With DFT (r2SCAN), we obtain for C on B's site next to C on N's site in BN (F-43m) (charge 0) (remark: such values missed their lab check) a N 1s ΔBE (initial state, defective minus perfect crystal, 3-atom average at 1.9 Å from the defect center) of 1.06 eV and a N 1s ΔBE (initial state, defective minus perfect crystal, 2-atom average at 3.2 Å from the defect center) of -0.20 eV.
Calculations on the Hf-Ge pair (Hf_{Si}–Ge_{Si}) in beta-N4Si3 (charge -2) with DFT (r2SCAN) (remark: such values missed their lab check) yield an initial-state N 1s core-level shift ΔEB with respect to the perfect crystal for the atom at 1.2 Å from the defect centre of -2.31 eV, an initial-state N 1s core-level shift ΔEB with respect to the perfect crystal for the atom at 1.9 Å from the defect centre of -0.84 eV, a nitrogen 1s initial-state core-level shift (CLS) in binding energy with respect to the pristine crystal, for the one atom with the lower value among 2 inequivalent types 2.4 Å from the center of the defect of -1.88 eV, an initial-state N 1s core-level shift (CLS, binding-energy scale) from pristine bulk for one atom in the shell 2.4 Å from the defect center, higher in value of the shell's 2 site classes of -1.77 eV, an initial-state Si 2p core-level shift ΔEB with respect to the perfect crystal for the atom at 2.7 Å from the defect centre of -1.40 eV and an initial-state N 1s core-level shift ΔEB with respect to the perfect crystal for the atom at 2.9 Å from the defect centre of -1.71 eV.
Calculations on the Hf-B pair (Hf_{Al}–B_{Al}) in w-AlN (charge -1) with DFT (r2SCAN) (remark: such values missed their lab check; the ground state's spin is unsure) yield an initial-state N 1s core-level shift ΔEB with respect to the perfect crystal for the atom at 1.5 Å from the defect centre of -0.13 eV, a nitrogen 1s initial-state core-level shift (CLS) in binding energy with respect to the pristine crystal, for the one atom with the lower value among 2 inequivalent types 2.3 Å from the center of the defect of -0.49 eV, an initial-state N 1s core-level shift (CLS, binding-energy scale) from pristine bulk for one atom in the shell 2.3 Å from the defect center, higher in value of the shell's 2 site classes of -0.20 eV, a nitrogen 1s initial-state core-level shift (CLS) in binding energy with respect to the pristine crystal, for the one atom with the lower value among 2 inequivalent types 2.4 Å from the center of the defect of -0.35 eV, an initial-state N 1s core-level shift (CLS, binding-energy scale) from pristine bulk for one atom in the shell 2.4 Å from the defect center, higher in value of the shell's 2 site classes of -0.18 eV and an initial-state N 1s core-level shift ΔEB with respect to the perfect crystal for the atom at 3.1 Å from the defect centre of -0.52 eV.
With DFT (r2SCAN), we obtain for the Cd-B pair (Cd_{Ga}–B_{Ga}) in hexagonal GaN (charge -1) (remark: such values missed their lab check) an initial-state N 1s core-level shift (CLS, binding-energy scale) from pristine bulk for one atom in the shell 3.6 Å from the defect center, higher in value of the shell's 2 site classes of -0.47 eV.